{"formula": "Ti3HfB4C2", "sg": "R3m", "xc": "r2SCAN meta-GGA", "compression modulus [GPa]": 252}
{"formula": "InSc2N", "sg": "P63/mmc", "xc": "r2SCAN meta-GGA", "line resistivity at 8 nm linewidth and 300 K (square cross-section, r2SCAN) [uOhm cm]": 25.0}
{"formula": "Ag3TlS2", "sg": "P-3m1", "xc": "r2SCAN meta-GGA", "crystal density [g/cm3]": 6.38, "formation energy ΔEcp relative to the most competing phases [meV/atom]": 55, "E_coh [eV atom⁻¹]": 2.94}
{"formula": "bismuth tungstate", "sg": "Pca21", "xc": "HSE06 hybrid DFT", "theoretical minimum direct energy gap [eV]": 3.37}
{"formula": "CaBa4Sb3O12", "sg": "Im-3m", "xc": "r2SCAN meta-GGA", "magnetic moment [μ_B/atom]": 0.00}
{"formula": "AuPtTe4", "sg": "P2/m", "xc": "r2SCAN+rVV10", "formation energy [eV atom⁻¹]": -0.24}
{"formula": "RuCd2Sb", "sg": "P42/mnm", "case": "(001) surface", "xc": "r2SCAN meta-GGA", "surface energy per unit area [J/m^2]": 0.96}
{"formula": "B2AsP", "sg": "Pmn21", "xc": "r2SCAN meta-GGA", "formation energy [eV atom⁻¹]": -0.28}
{"formula": "Al2GaTlAs4", "sg": "Pmn21", "xc": "r2SCAN+rVV10", "compression modulus [GPa]": 69}
{"formula": "BaNaBr3", "sg": "Cmcm", "xc": "r2SCAN meta-GGA", "G [GPa]": 11, "modulus of elasticity [GPa]": 28}
{"formula": "Be2MnB2", "sg": "C2/m", "xc": "r2SCAN meta-GGA", "maximum local magnetic moment [μ_B]": 2.08, "magnetic polarization J [T]": 0.00, "unsigned degree of spin polarisation at EF [%]": 0.00, "energy gain of the FM state over the most stable alternative spin configuration [meV per magnetic atom]": -38}
{"formula": "Cs2Cl", "sg": "P4/nmm", "xc": "phonons alone in r2SCAN, at 300 K", "r2SCAN electron mean free path at 300 K, including any spin-orbit correction [nm]": 31.4, "phonon-limited electrical resistivity at 300 K (r2SCAN, including any spin-orbit correction) [uOhm cm]": 19.47}
{"formula": "Ge3O3N2", "sg": "Cmc21", "case": "wavelength: 248, thickness: 2000, diameter: 50, bias: 3, gap: HSE06, bands: hse06", "xc": "AMSET (on HSE06's bands)", "μn (photodiode) [cm²/(V s)]": 83.2, "μh (photodiode) [cm²/(V s)]": 5.8}
{"formula": "Pd8Ge", "sg": "Cmmm", "case": "compare: mixture", "xc": "RPBE against the same mixture relaxed again", "RPBE energy relative to the mixture of competing phases [meV/atom]": 22}
{"formula": "MoCrF6", "sg": "R-3", "xc": "r2SCAN+U+rVV10", "maximum local magnetic moment [μ_B]": 2.37, "magnetic polarization J [T]": 0.00, "energy gain of the FM state over the most stable alternative spin configuration [meV per magnetic atom]": -4}
{"formula": "HgSn6", "sg": "Cmcm", "xc": "r2SCAN+rVV10", "remark": "with spin-orbit coupling", "formation energy ΔEcp relative to the most competing phases [meV/atom]": 62}